DFT results

We ran RPBE on ScGaO3 [R3m] (on the lattice of GaAlO3) and found that its hole conductivity effective mass (directional harmonic mean) is 1.176 m0.

When Cd3MgSe4 [Amm2] is calculated with DFT-PBE, the hole conductivity effective mass (directional harmonic mean) is 0.248 m0.

When TiSiO4 [F-43m] (+3.6% shear strain between [110] and [001]) is calculated with DFT-r2SCAN (remark: doubtful), the hole conductivity effective mass (directional harmonic mean) is 1.633 m0.

We ran GLLB-SC on CsGeI2Br [Pmmm] (-1% uniaxial strain along [100]) and found that its hole conductivity effective mass (directional harmonic mean) is 0.407 m0.